Computed values

Ac₅Sb₄F₃ in P1̄ by r²SCAN+rVV10 => formation energy with respect to competing phases 67 meV per atom
GdAg₈Hg₁₆B₇Se₃₂ in P4̄ by r²SCAN+rVV10 => calculated band gap 0.3 eV
Cd₆Te₅S in Cm by DD-r²SCANH with spin-orbit coupling => calculated band gap 1.5 eV
Y3O4 in P-3m1 by r²SCAN+rVV10 => modulus of rigidity (G) 24 GPa, Young's modulus of elasticity 65 GPa
Ga₇As₅Se₃ in P2₁3 by r²SCAN+rVV10 => K0 58 GPa
Ca2Lu6Hf2Te15 in P-1 by r2SCAN meta-GGA => net magnetic moment μ 0.0 Bohr magnetons per atom
titanium lead boride (TiPbB) in Cmmm by r2SCAN meta-GGA => cell volume per atom 17 Å3/atom
yttrium tantalum carbide (YTa₂₆C₂₇) in Fm3̄m by r2SCAN meta-GGA => cell volume per atom 11 Å3/atom
SrAs₂O₆ in P6₃/mcm, (101̄2) face by r2SCAN meta-GGA => E_vac − E_VBM 7.2 eV
GaGeSe in R3̄m by HSE06 hybrid DFT => calculated smallest valence-to-conduction band separation at the same k-point 1.03 eV, calculated band-gap energy (incl. SOC) 0.98 eV
AlB12C6N10 in Amm2 by r2SCAN meta-GGA => K0 120 GPa
alpha-tetraarsenic tetrasulfide, (1 1 1̄) face by r²SCAN+rVV10 => surface energy 0.2 J/m²
Sr₅O₂(AsO₄)₂ in P2₁ by HSE06 hybrid DFT => net magnetic moment μ 0.0 Bohr magnetons per atom
IrZn₂ intermetallic in I4/mmm, (0 0 1) face, slab: large by r2SCAN meta-GGA => E_ads(H) from r2SCAN -0.02 eV
Pd₂AuPb intermetallic in P4/mmm by r2SCAN meta-GGA => net magnetic moment μ 0.0 Bohr magnetons per atom
tin molybdenum oxide (SnMo₂O₈) in P3̄m1 by evGW0 from r²SCAN => Eg^dir (evGW₀) 6.52 eV
Pt₃InSn₅ intermetallic in Imm2 by r2SCAN meta-GGA => ΔEf -0.5 eV per atom
SnGe₂Si in I4̄2d by r²SCAN+rVV10 => ΔEf 0.0 eV per atom
Na₂GeS₃ in P2₁/c by r²SCAN+rVV10 => net magnetic moment μ 0.0 Bohr magnetons per atom
lanthanum copper oxide (La₂Cu₂O₅) in Pbam by r²SCAN+U => theoretical density 7.17 g/cc, formation energy with respect to competing phases 18 meV per atom
Li2HfCl6 in P-31m by r²SCAN+rVV10 => K0 34 GPa
TaW₂Mo intermetallic in C2/m, (2 2 1) face by r2SCAN meta-GGA => surface energy 3.3 J/m²
YMgAlSiO₆ in Ibca by r2SCAN meta-GGA => calculated smallest valence-to-conduction band separation at the same k-point 5.36 eV
V5Si12 in C2, (001) surface by r2SCAN meta-GGA => surface energy 0.4 J/m²
strontium iron titanium oxide (Sr₂FeTiO₆) in P4/mmm by r²SCAN+U => K0 176 GPa
indium gallium phosphide (InGaP₂) in P4̄2c by HSE06 with spin-orbit coupling => HSE06+SOC band gap 1.84 eV, split-off energy Δ0 at the valence-band maximum in HSE06 0.115 eV, HSE06 spin splitting at the valence band maximum 0.000 meV, coefficient of the k-linear term in the valence-band-edge spin splitting calculated with HSE06 0.00 eV Å, Rashba contribution to the spin texture at the valence band edge (HSE06) 0.00 %, CBM spin splitting (HSE06) 0.000 meV [lab value: Ga0.5In0.5P (alloy, F-43m): band gap = 1.9 eV (298 K, direct, random alloy (disordered Ga/In))]
lead orthogermanate in P4₂/mbc by r2SCAN meta-GGA => net magnetic moment μ 0.0 Bohr magnetons per atom
Mn₃₅Sb₂O₄₀ in P1̄ by r²SCAN+U => ΔEf -1.9 eV per atom
C14 W₂Co₃Si, (202̄3) face, no spin by DFT (PBEsol) => surface energy 3.4 J/m²
MgAlBO₄ in Pnma, neutral O-site vacancy by r2SCAN meta-GGA => net magnetic moment of the vacancy supercell relative to the pristine supercell 0.00 Bohr magnetons
TiNbV₂O₉I in P4/n by r²SCAN+rVV10 => ΔEf -2.6 eV per atom
calcium nitride hydride in Pnma by revTPSS => ΔEf -0.8 eV per atom